Calculated properties

## Ta3TiV2C6 (P3m1)
PET-OMAD-S (machine-learned potential) results
volume per atom: 10.0 Å3/atom

## SrCo2Al9 (P6/mmm)
r²SCAN results
electron-phonon resistivity at 300 K: 12.1 μΩ cm

## Ag3NbSe3Te (R3m)
MGGAC results
hole conductivity effective mass (directional harmonic mean): 0.651 m_0

## In4BiN3 (P-43m)
r2SCAN+D4 results
volume per atom: 19.9 Å3/atom